Computed values

| Formula | Symmetry | System | Theory | Remark | Result |
|---|---|---|---|---|---|
| tetragonal NiCoPt$_{4}$ | P4/nmm | 2/2 superlattice | LDA | doubtful | magneto-crystalline anisotropy energy per atom (positive values indicate an easy axis) -0.010 meV per atom; uniaxial magnetocrystalline anisotropy constant K$_{u}$ (positive for easy axis) -0.125 MJ/m³ |
| cubic Mn$_{4}$ZrLa | F$\bar{4}$3m | 1/1 superlattice | LDA | doubtful | magneto-crystalline anisotropy energy per atom (positive values indicate an easy axis) 0.000 meV per atom; uniaxial magnetocrystalline anisotropy constant K$_{u}$ (positive for easy axis) 0.000 MJ/m³; orbital part of the moment on the most strongly magnetic element -0.014 μB |
| tetragonal Ir$_{6}$FeCr | P4/mmm | 1/1 superlattice | LDA | doubtful | magneto-crystalline anisotropy energy per atom (positive values indicate an easy axis) 0.081 meV per atom; uniaxial magnetocrystalline anisotropy constant K$_{u}$ (positive for easy axis) 0.992 MJ/m³; orbital part of the moment on the most strongly magnetic element 0.164 μB |